DFT results

When SiH₃SiH₂SiH₂ adsorbate on the Si-terminated (111) surface of CoSi₂ precovered with 3.4 C₂H₅C₅H₄ per nm² (in-plane cell area 1.49 nm²) is calculated with r²SCAN+rVV10//rev-vdW-DF2 (remark: the same calculation in rev-vdW-DF2 missed its lab check on clean surfaces; the layer has a lower arrangement that the search missed), the formation energy (against SiH4(g) and H2(g)) is -0.07 eV.

We ran HSE06 on V_O near the interface of orthorhombic Hf₀.₅Zr₀.₅O₂ with its (100) face on amorphous Al₂O₃ (at a depth of 0.1 Å in amorphous Al₂O₃ from interface 2, with 2 Al, 1 Hf and 1 Zr nearest neighbors) (remark: one site in one model; a metastable level; this method missed its lab check) and found that its transition level above valence band of orthorhombic Hf0.5Zr0.5O2 (+1/0) is 4.05 eV, its transition level below conduction band of orthorhombic Hf0.5Zr0.5O2 (+1/0) is 1.51 eV, its transition level above valence band of amorphous Al2O3 (+1/0) is 3.58 eV and its transition level below conduction band of amorphous Al2O3 (+1/0) is 1.85 eV.

We ran r²SCAN with half a core hole on an O atom (of a hydroxyl; neighbours In at 2.07 Å (which has 5 O), In at 2.14 Å (6 O); H at 0.976 Å; 0.98 Å from the defect) at interstitial H (charge +1; as a hydroxyl; nearest metals In at 2.6 Å, Ga at 2.6 Å, In at 2.8 Å, In at 3.1 Å and In at 3.1 Å) in amorphous In-Ga-Zn oxide (In:Ga:Zn = 3:2:1) (remark: such values missed their lab check; a learned potential made the glass; includes a lasting rearrangement of the glass) and found that its shift of the onset of the O K-edge absorption (relative to the same atom without the defect) is 0.84 eV and its shift of the centroid of the O K-edge absorption (relative to the same atom without the defect) is 1.29 eV.

We ran HSE06 on the Hf–Hf complex (Hf_Al–Hf_Al) in alpha-Al₂O₃ [No. 167] (charge +1, spin 1/2, about D3 symmetry, nucleus: Al with 6 O at 1.84 to 1.97 Å, 3.27 Å from the atom with the most spin, mean of 6 alike) and found that its quadrupole coupling eQVzz/h of ²⁷Al is 2.29 MHz, its field-gradient asymmetry η is 0.30 and its net spin on the atom (in its Voronoi cell) is 0.000 electrons.

When the H–Sc complex (Hᵢ–Sc_Hf) in ordered Hf₀.₅Zr₀.₅O₂ [No. 7] (polar orthorhombic phase, Hf and Zr in alternate (001) planes, charge +1, spin 1/2, about C1 symmetry, nucleus: O with 2 Hf at 2.02 to 2.23 Å and 1 Zr at 2.17 Å, 2.57 Å from the atom with the most spin) is calculated with HSE06, the principal ¹⁷O hyperfine value (smallest in size) is -0.06 MHz, the principal ¹⁷O hyperfine value (middle in size) is 0.24 MHz, the principal ¹⁷O hyperfine value (largest in size) is -47.5 MHz and the core-polarization part of the isotropic ¹⁷O hyperfine coupling is 13.4 MHz.

When interstitial Au in BiSbTe3 [P2/m] (an ordered alloy) is calculated with HSE06, the distance from the Au atom to its nearest neighbour, Te (charge +1) is 2.61 Å.

When the reaction N-H* + YCp3 → N-Y(C5H5)2* + CpH (first ligand exchange) on NH₂/NH-terminated β-Si₃N₄(0001) (6.0 and 6.0 nm⁻², respectively) (in-plane supercell area of 1.50 nm²) is calculated with HSE06-D3(BJ)//r²SCAN+rVV10, the calculated gap of the thin slab with its surface states (before the step) is 4.14 eV, the highest occupied level of the slab (before the step, relative to vacuum) is -4.87 eV, the lowest unoccupied level of the slab (before the step, relative to vacuum) is -0.73 eV, the calculated gap of the thin slab with its surface states (at the transition state) is 3.41 eV, the calculated gap of the thin slab with its surface states (after the step, with any gaseous product gone) is 3.38 eV and the highest occupied level of the slab (after the step, with any gaseous product gone, relative to vacuum) is -4.89 eV.

We ran LC-ωPBE-D3(BJ)/SMD//B3LYP-D4 on aqueous-phase acidic hydrolysis of the silicon–nitrogen bond by H₃O⁺ in silicon nitride modeled as the Si(NH₂)₃-NH₂ cluster (microsolvated with 1 extra H2O, 1 mol·L⁻¹ etchant, associative (via adduct)) (remark: this method missed its lab check; with so few waters the barrier may be far off; ωB97M-V's Si-N barriers are far below those from measured etch rates) and found that its Gibbs energy barrier at 25 °C (largest rise from the reactants or any minimum reached first) is 38.4 kJ/mol and its log10 of the Eyring rate per bond in s⁻¹ (25 °C, 1 mol/L of etchant) is 6.1.

We ran HSE06 on V_O + F near the interface of a-HfO₂ on a-Al₂O₃ (1.9 Å from interface 1 on the amorphous Al₂O₃ side) (remark: one site in one model; not checked against measurements) and found that its binding energy (positive if bound) relative to interstitial F 5.5 Å into the amorphous Al2O3 (Fermi level at the CBM of amorphous HfO2) is -1.12 eV.

We ran r²SCAN on interstitial Fe (Feᵢ) in tantalum nitride (Ta₅N₆) [No. 193] and found that its Bader charge of Fe is 1.04 e, its magnetic moment of Fe is 2.93 μB, its relaxation volume is 5.9 Å³ and its shortest Fe-N distance is 2.04 Å.

When the nearest metal to an H on metal at an O vacancy holding two H (charge 0) in amorphous InGaZnO₄ with a low mass density of 4.75 g cm⁻³ is calculated with LAK on r²SCAN geometries (remark: such values missed their lab check; a learned potential made the glass; some sites include a lasting rearrangement of the glass), the size of the quadrupole coupling C_Q of ⁶⁷Zn (mean over 6 sites where that is Zn) is 20.5 MHz, the size of the quadrupole coupling C_Q of ⁶⁷Zn (lowest of 6 sites where that is Zn) is 8.8 MHz, the size of the quadrupole coupling C_Q of ⁶⁷Zn (highest of 6 sites where that is Zn) is 29.8 MHz, the scatter (1σ) of the size of the quadrupole coupling C_Q of ⁶⁷Zn (over 6 sites where that is Zn) is 7.8 MHz, the size of the quadrupole coupling C_Q of ⁷¹Ga (mean over 8 sites where that is Ga) is 19.5 MHz and the size of the quadrupole coupling C_Q of ⁷¹Ga (lowest of 8 sites where that is Ga) is 5.2 MHz.

When a surface O atom (bonded to H and 3 In; 0.1 Å above the adsorbate-free surface's top heavy atom) beside reacted HCl (split into Cl (on In) and H (on O)) on In₂O₃(111) (bixbyite, clean surface) (coverage 0.56 × 10¹⁴ cm⁻²) is calculated with r²SCAN+rVV10 (remark: other products may be lower), the bond length O-H is 0.96 Å, the shortest bond length O-In is 2.28 Å and the longest bond length O-In is 2.33 Å.

When the ligand transfer F* + Ga(CH3)3 → CH3* + GaF(CH3)2, which hands CH3 to a top Zr atom (originally bonded to 6 F) on ZrF₄ (β polymorph), (1̄11) surface (surface area of 1.80 nm² per cell) is calculated with transition-state theory on rev-vdW-DF2//r²SCAN+rVV10 (remark: r2SCAN+rVV10 missed its lab check on barriers; a higher saddle may lie on the way; a lower path may exist; the products lie above the transition state), the log10 of the rate of crossing the barrier in s⁻¹ (from the gas at 1 Torr, per free site, 150 °C) is -2.5, the log10 of the rate of crossing the barrier in s⁻¹ (from the gas at 1 Torr, per free site, 250 °C) is -2.2, the log10 of the rate of crossing the barrier in s⁻¹ (from the gas at 1 Torr, per free site, 350 °C) is -2.0, the log10 of the rate constant of crossing the barrier in s⁻¹ (from the adsorbed state, 150 °C) is 4.6, the log10 of the rate constant of crossing the barrier in s⁻¹ (from the adsorbed state, 250 °C) is 5.8 and the log10 of the rate constant of crossing the barrier in s⁻¹ (from the adsorbed state, 350 °C) is 6.6.

When a Si DB backed by three Si atoms near the Si(001)/HfO₂ interface (0.6 Å into the Si from interface 1, the upper (001) face of Si against HfO2, total charge 0, reaction: Si-H + H′2 → Si-H′ + HH′) is calculated with HSE06 (remark: one path at one site in one model; an end point may not be fully relaxed; more than one step, with one saddle converged; this method missed its lab check), the forward barrier is 2.26 eV and the reverse barrier is 2.17 eV.

When the O_N substitutional at an N dangling-bond site with two Al and one Ga neighbour, near a Si₃N₄/polar-face Al₀.₂₅Ga₀.₇₅N interface (1.0 Å deep in Al₀.₂₅Ga₀.₇₅N, interface 2, N-face (0001̄) Al₀.₂₅Ga₀.₇₅N/Si₃N₄) is calculated with HSE06 (remark: one site in one model; not checked against measurements), the passivation reaction energy (negative if exothermic) exchanging atoms with O2 molecules and N2 molecules (Fermi level at mid-gap of Al0.25Ga0.75N) is -4.35 eV.

We ran ωB97X-D3(BJ) on the protolytic elimination of CH₄ from SiCl(CH₃)₃ + HI to form SiClI(CH₃)₂ in the gas phase and found that its reaction entropy at 298 K and 1 bar is 1.9 J/(mol K) and its zero-point contribution to the reaction enthalpy is 9.7 kJ/mol.

When the reaction Sr-O + NH3 → Sr-NH2 + H-O of one molecule with one Sr-O bond in amorphous SrTiO3 (at one 2.61 Å bond picked for a low product, with the attacked Sr bonded to 8 O, and the leaving O to 1 Ti and 3 Sr at angles of 87°, 104° and 159° to the bond) is calculated with r²SCAN on r²SCAN+rVV10 geometries (remark: not checked against measurements; a learned potential made the glass; other bonds change too; the search is unsure in glasses with a metal), the energy of the molecule beside the bond before it reacts (relative to the free gas and the empty glass) is 0.47 eV.

When an ordered monolayer of the phosphonic acid C8H19O3P (R-PO(OH)2 → RPO3H* + H*, R = octyl, H* on a surface anion) on clean rutile GeO₂ (110) surface (grafting density 4.2 molecules/nm², 3 per simulation cell) is calculated with optB88-vdW on rev-vdW-DF2 geometries (remark: not checked against measurements; sensitive to the slab's thickness; not every molecule is bonded to the surface; a proton has passed between the heads, so the equation gives their average form), the reaction energy per molecule (from the uncoated surface and the gas, negative if favourable) is -3.34 eV.

When an O vacancy with added 2 H near the interface of SiO2 on the polar faces of 4H-SiC (model 3) (depth 0.8 Å in a-SiO₂ from interface 1, on Si-face 4H-SiC (0001)) is calculated with r²SCAN (remark: one site in one model; the same calculation in HSE06 missed its lab check), the transition level above valence band of 4H-SiC (+2/0) is 0.42 eV.

We ran HSE06 on r²SCAN geometries on a Zn atom (bonded to 4 O; 3.34 Å from the defect) at interstitial H (charge -1; as H on metal; nearest metals Zn at 1.6 Å, Ga at 1.8 Å, Ga at 2.9 Å, Zn at 3.1 Å and Zn at 3.2 Å) in amorphous gallium zinc oxide with an atomic Ga:Zn ratio of 2:1 (remark: such values missed their lab check; a learned potential made the glass; usually not the lowest form at this charge) and found that its quadrupole coupling C_Q of ⁶⁷Zn is -30.9 MHz.

When interstitial Fe in wurtzite GaN [P63mc] (charge +2, 4 unpaired electrons, no free-carrier scattering, averaged over directions) is calculated with PBEsol (partly with r²SCAN force constants) + T-matrix and Boltzmann transport (remark: the same calculation in r2SCAN missed its lab check on dopants that give free carriers; the defect's scattering is probably a little low; leaves out scattering by the defect's spin or reorientation), the threshold defect concentration (lowering the lattice thermal conductivity at 300 K by 10%) is 3.9e+18 cm⁻³ and the threshold defect concentration (lowering the lattice thermal conductivity at 300 K by 50%) is 5.5e+19 cm⁻³.

When the H–O complex (Hᵢ–O_N) in h-BN [No. 194] (at the experimental lattice parameters, charge state 0) is calculated with r²SCAN, the Bader charge of B (one atom 1.0 Å from the defect's centre) is 2.14 e, the Bader charge of B (mean over 2 atoms 1.9 Å from the defect's centre) is 2.26 e, the Bader charge of N (mean over 2 atoms 2.2 Å from the defect's centre) is -2.21 e, the Bader charge of N (mean over 2 atoms 2.6 Å from the defect's centre) is -2.21 e, the Bader charge of B (one atom 3.0 Å from the defect's centre) is 2.22 e and the Bader charge of N (mean over 2 atoms 3.0 Å from the defect's centre) is -2.22 e.

We ran r²SCAN with a full core hole on an O atom (neighbours Ga at 1.94 Å (which has 5 O), Ga at 1.95 Å (5 O), Ga at 2.15 Å (5 O), In at 2.18 Å (5 O); 2.49 Å from the defect) at an O vacancy (charge 0; the missing O was bonded to 1 In and 2 Ga; nearest metals Ga at 1.5 Å, Ga at 1.5 Å, In at 2.3 Å, Ga at 2.7 Å and Ga at 3.5 Å) in amorphous indium gallium zinc oxide with an atomic ratio of In:Ga:Zn = 2:3:1 (remark: such values missed their lab check; a learned potential made the glass) and found that its shift of the onset of the O K-edge absorption (relative to the same atom without the defect) is -0.44 eV and its shift of the centroid of the O K-edge absorption (relative to the same atom without the defect) is 0.28 eV.

We ran harmonic transition-state theory on rev-vdW-DF2 on the reaction Ru(chd)* → Ru(cyclo[CH2CHCHCHCHCH])* + H* on Al/Ru-terminated RuAl(110) (chd: 1,3-cyclohexadiene) (remark: this method missed its lab check on barriers; an adsorbate's ring lies on the surface, and has nearly left its metal; the barrier may be too low, as DFT didn't follow the whole path) and found that its log10 of the backward rate constant in s⁻¹ (300 °C, per site at unit coverages) is 4.7.